Simulation summary

compound & symmetry & functional & result \\
\hline
copper tantalum fluoride CuTaF6 & I4/m & r²SCAN with spin–orbit coupling & bandgap (r2SCAN, SOC included) 1.16 eV \\
Na2Mn3O7 & P-1 & r²SCAN+U & 44 component of the elastic stiffness tensor in Voigt notation 65.6 GPa; 55 component of the elastic stiffness tensor in Voigt notation 33.2 GPa; 66 component of the elastic stiffness tensor in Voigt notation 67.9 GPa; 14 component of the elastic stiffness tensor in Voigt notation -7.0 GPa; 15 component of the elastic stiffness tensor in Voigt notation 12.2 GPa; 16 component of the elastic stiffness tensor in Voigt notation 10.6 GPa \\